Calculated properties

## rhombohedral Ag2NiCr3Se8 [R-3m], (0001) surface plane, half a plane of Ni termination above Ag
r2SCAN results
vacuum work function: 5.09 eV

## trigonal LaYCu2Si2 [P-3m1], (0001) surface plane, La termination above CuSi
r2SCAN results
vacuum work function: 3.28 eV

## orthorhombic Cu2AuGa [Pmmn], (100) surface plane, Cu2AuGa termination above Cu2AuGa
r2SCAN results
γ_surf: 1.15 J/m^2

## CoSn1.5Ta0.5 [I4/mcm], disordered solid solution
r2SCAN results
average magnitude of the local Co spin moment (atomic spheres): 0.55 Bohr magnetons

## trigonal SrAs2O6 [P-31m], F dopant on an O site
r²SCAN with HSE06 band edges results
remark: further charges may be stable
emission linewidth at 300 K for hole capture by the -1 charge state: 0.78 eV

## orthorhombic Na2AuSb [Cmcm], C dopant on a Sb site, in the growth environment that most promotes this defect
r²SCAN+rVV10 with HSE06 band edges results
remark: further charges may be stable
defect formation enthalpy with the Fermi energy at midgap: 3.69 eV

## alpha-Al2O3, pair made of a Ge dopant on an Al site and a Ge dopant on an Al site
r2SCAN results
lowest energy found at a separation of 3.85 Å relative to the nearest-neighbor pair (charge state +2): -0.07 eV

## trigonal TiTeSe [P3m1]
r²SCAN+rVV10 results
calculated monolayer energy gap: 0.00 eV

## tetragonal Sr2TeF2 [I4/mmm], interstitial H
HSE06 results
(+1/-1) transition level above the valence band: 1.41 eV
(+1/-1) transition level below the conduction band: 1.71 eV

## Zn2GeSiN4 [I-4], Ge vacancy, in equilibrium with the phases into which the crystal would decompose
r²SCAN with HSE06 band edges results
remark: further charges may be stable
defect formation enthalpy with the Fermi energy at midgap: 7.91 eV

## cubic LaScF6 [Fm-3m], (100) surface plane, F termination above LaScF4, from the bulk band edges
r2SCAN results
ionisation energy: 10.98 eV

## monoclinic Zn4V2O9 [P2_1], Mn dopant on a Zn site, Wyckoff position 2a (0.28, 0.7, 0.39)
r²SCAN with HSE06 band edges results
E_ZPL (hole capture, initial charge 0): 2.04 eV
Franck–Condon relaxation energy on hole trapping by the 0 charge state: 0.89 eV
average phonon energy for hole capture in charge state 0: 61 meV
lower bound on the HR factor for hole capture at charge 0: 14.6
classical activation energy for non-radiative capture of a hole by the defect with charge 0: 0.37 eV
PL band maximum ħω_max for radiative capture of a VBM hole in charge state 0: 1.15 eV